Simulation summary

- cubic perovskite barium metasilicate: PBEsol+SOC hole mass (harmonic mean over directions) 0.573 m_e
- La2AsTe (R-3m): WC calculated band gap 0.00 eV
- PtPd (P6_3/mmc), at the lattice parameters of PtAu: HSE calculated band gap 0.00 eV
- Hf2SiGe (Pmn2_1): r²SCAN density of states within about 0.4 eV of the Fermi level 0.243 states/eV per atom, highest zone-centre vibration of the computed cell 352.1 cm⁻¹, energy of mixing from HfGe and HfSi in the Pnma structure 12.15 meV/atom